DFT results

clean TiN (100) facet, reaction [C2H6N]* + WCl5 → Cl* + [C2H6N]WCl4* at a full inhibitor layer of bis(dimethylamino)dimethylsilane (bound by SiMe2(NMe2)2 → SiC4H12N* + C2H6N*; 1.1 per nm²), 1.78 nm² cell by rev-vdW-DF2//r2SCAN+rVV10 (remark: not checked against measurements; other bonds change too) -> reaction energy to the fully separated products, referenced to the separated reactants -1.37 eV
amorphous HfO$_2$ with 6.7 OH per 100 Å² of surface, reaction Hf(NMe2)4 → HfC8H24N4(H)* (in which the surface's O-H bond parts, with what it took from the surface in brackets; Hf(NMe2)4 = tetrakis(dimethylamido)hafnium) at a full inhibitor layer of p-toluidine (bound by toluidine + OH* → C7H8N* + H2O; 4.2 per nm²), 1.19 nm² cell by HSE06-D3(BJ)//r2SCAN+rVV10 (remark: not checked against measurements; a product has no bond to the surface, and might desorb; one patch of a glass that a learned potential made; other bonds change too) -> ΔE$_{rxn}$ (separated reactants → adsorbed products) 0.61 eV
amorphous SiO2 with 4.1 F per nm², reaction F* + MoOCl4 → Cl* + MoOFCl3, 1.45 nm² cell by rev-vdW-DF2//r2SCAN+rVV10 (remark: not checked against measurements; one patch of a glass that a learned potential made; the slab has a lower form) -> ΔE$_{rxn}$ (separated reactants → adsorbed products) 0.11 eV, reaction energy to the fully separated products, referenced to the separated reactants 0.41 eV, desorption energy of the gaseous by-product 0.29 eV
pristine Ru(0001), reaction C6H18NSi2* + H2 → SiMe3(NHSiMe3) + H* at a full inhibitor layer of hexamethyldisilazane (bound by SiMe3(NHSiMe3) → Si2C6H18N* + ½ H2; 1.9 per nm²), 1.57 nm² cell by RPBE//r2SCAN+rVV10 (remark: r2SCAN+rVV10 missed its lab check on layers' densities and losses) -> ΔE$_{rxn}$ (separated reactants → adsorbed products) -0.80 eV, reaction energy to the fully separated products, referenced to the separated reactants -1.81 eV, desorption energy of the gaseous by-product -1.01 eV
pristine Cu(111), reaction [C6H5N]H* + SiH2(NEt2)2 → [C6H5N]SiH2(NEt2)* + HNEt2 (SiH2(NEt2)2 = bis(diethylamino)silane) at a full inhibitor layer of aniline (bound by aniline → C6H6N* + ½ H2; 5.4 per nm²), less one molecule per cell,, 1.48 nm² cell by rev-vdW-DF2//r2SCAN+rVV10 (remark: not checked against measurements) -> ΔE$_{rxn}$ (separated reactants → adsorbed products) 1.79 eV, reaction energy to the fully separated products, referenced to the separated reactants 1.41 eV